{"compound": "ordered GaP0.2As0.6Sb0.2", "space_group": "Imm2", "method": "PET-OMat-S (machine-learned potential)", "ΔEf [eV per atom]": -0.28}
{"compound": "ordered Rb0.5Li0.5Br", "space_group": "P4/nmm", "method": "PET-MAD-S 1.6 (machine-learned potential)", "ΔEf [eV per atom]": -1.96}
{"compound": "Sr4CaTe5", "space_group": "I4/mmm", "method": "r²SCAN+SOC", "ΔEf [eV per atom]": -2.00}
{"compound": "NiAl5", "space_group": "P-3m1", "method": "HSE", "ΔEf [eV per atom]": -0.17}
{"compound": "CsMgZn3Sb3", "space_group": "Pmm2", "method": "HSE", "ΔEf [eV per atom]": -0.34}
{"compound": "InAu2Sb", "space_group": "R-3m", "method": "DFT-LDA", "remark": "doubtful: it includes the strain energy of another functional's geometry", "ΔEf [eV per atom]": -0.10}
{"compound": "SnHgSeTe", "space_group": "P63mc", "method": "r²SCAN+rVV10", "ΔEf [eV per atom]": -0.15}
{"compound": "ordered Zn0.4Cd0.6S0.4Te0.6", "space_group": "Imm2", "method": "DFT-LDA", "ΔEf [eV per atom]": -0.50}
{"compound": "NiAgIn4", "space_group": "P4/mmm", "method": "HSE", "remark": "doubtful: it includes the strain energy of another functional's geometry", "ΔEf [eV per atom]": -0.11}
{"compound": "In3CuCl4", "space_group": "I-42m", "method": "mBEEF", "ΔEf [eV per atom]": -0.75}
{"compound": "NbTiGe", "space_group": "I4/mmm", "method": "HSE", "ΔEf [eV per atom]": -0.59}
{"compound": "ZrTaRu2", "space_group": "Fm-3m", "method": "AM05", "ΔEf [eV per atom]": -0.44}
{"compound": "Y2ScAlO6", "space_group": "R-3", "method": "DFT-LDA", "remark": "doubtful: it includes the strain energy of another functional's geometry", "ΔEf [eV per atom]": -3.76}
{"compound": "ordered In0.5Ga0.5S", "space_group": "R3m", "method": "r²SCAN+D3(BJ)", "ΔEf [eV per atom]": -0.75}
{"compound": "HfCuIn", "space_group": "Immm", "method": "r²SCAN", "ΔEf [eV per atom]": -0.15}
{"compound": "PbSi5C6", "space_group": "P31m", "method": "DFT-LDA", "remark": "doubtful: it includes the strain energy of another functional's geometry", "ΔEf [eV per atom]": 0.08}